Calculations on MgRhPd₆ in P4/mmm, no. 123 with r2SCAN yield a R at λ = 450 nm of 64 %, a R at λ = 550 nm of 67 %, a R at λ = 633 nm of 70 % and a R at λ = 650 nm of 70 %. Calculations on Zr6RuIn2 in P-62m with r2SCAN yield a R at λ = 450 nm of 50 %, a R at λ = 550 nm of 49 %, a R at λ = 633 nm of 50 % and a R at λ = 650 nm of 51 %. With r2SCAN, we obtain for SrMg₂Zn₂Sn₂ in R-3m, no. 166 a R at λ = 450 nm of 63 %, a R at λ = 550 nm of 60 %, a R at λ = 633 nm of 56 % and a R at λ = 650 nm of 56 %. With r2SCAN, we obtain for ordered CaMg₀.₅Zn₁.₅Si₂ in P-4m2, no. 115 a R at λ = 450 nm of 54 %, a R at λ = 550 nm of 47 %, a R at λ = 633 nm of 46 % and a R at λ = 650 nm of 45 %. With r2SCAN, we obtain for HfCo₄Al₈ in I4/mmm, no. 139 a R at λ = 450 nm of 43 %, a R at λ = 550 nm of 45 %, a R at λ = 633 nm of 48 % and a R at λ = 650 nm of 49 %. Calculations on La₂IrZnIn in P2₁/m, no. 11 with r2SCAN yield a R at λ = 450 nm of 50 %, a R at λ = 550 nm of 54 %, a R at λ = 633 nm of 54 % and a R at λ = 650 nm of 54 %. With r2SCAN+rVV10, we obtain for La₂SnSb₄ in P-4m2, no. 115 a R at λ = 450 nm of 48 %, a R at λ = 550 nm of 43 %, a R at λ = 633 nm of 41 % and a R at λ = 650 nm of 42 %. With r2SCAN, we obtain for Fe2CoZnN in P4/mmm a R at λ = 450 nm of 44 %, a R at λ = 550 nm of 47 %, a R at λ = 633 nm of 48 % and a R at λ = 650 nm of 47 %. With r2SCAN, we obtain for La₂Pt₆SnB in R-3m, no. 166 a R at λ = 450 nm of 46 %, a R at λ = 550 nm of 55 %, a R at λ = 633 nm of 58 % and a R at λ = 650 nm of 57 %. Calculations on Mg₅AgAu₄ in P4/mmm, no. 123 with r2SCAN yield a R at λ = 450 nm of 87 %, a R at λ = 550 nm of 87 %, a R at λ = 633 nm of 85 % and a R at λ = 650 nm of 84 %. Calculations on Sr₂Cu₂ZnAl in Ibam, no. 72 with r2SCAN yield a R at λ = 450 nm of 58 %, a R at λ = 550 nm of 69 %, a R at λ = 633 nm of 72 % and a R at λ = 650 nm of 73 %. With r2SCAN, we obtain for ordered SrZn₂In₀.₅Al₁.₅ in P-4m2, no. 115 a R at λ = 450 nm of 53 %, a R at λ = 550 nm of 58 %, a R at λ = 633 nm of 53 % and a R at λ = 650 nm of 51 %.